rhombohedral LuSc3N4 (R-3m), Cd at the Sc position (CdSc) (site 1 of 2), on 1 of 12 sublattice sites; PET-OMat-S (machine-learned potential); substitution energy: 6.0 eV
Ge3Si3N8 (Pm), Sb substituting for Ge (site 2 of 3), 1 in 6; PET-OMat-S (machine-learned potential); substitution energy: 3.7 eV
skutterudite iron triantimonide, Sn at the Sb position (SnSb), on 1 of 24 sublattice sites; MACE-MPA-0 (machine-learned potential); substitution energy: 0.3 eV
trigonal SiGe7 (P3m1), Sb at the Ge position (SbGe) (site 5 of 7), on 1 of 28 sublattice sites; PET-OMat-S (machine-learned potential); substitution energy: 0.5 eV